compound; symmetry; method; energy of mixing from CsPbI3 and CsPbCl3 in the Pnma structure [meV/atom]
Cs4Pb4I7Cl5; Pm; PBEsol; 27.13